DFT results

Formula; Symmetry; Case; Functional; Remark; Result
AuCu3-type LaSn3; -; +0.75% uniaxial strain along [001]; DFT (r2SCAN); without LO-TO splitting; ω_max(Γ) 141 cm-1
GeSi5; No. 156; +1% uniaxial strain along [0001]; DFT-LDA; -; directionally averaged hole effective mass (harmonic mean) 0.185 m_0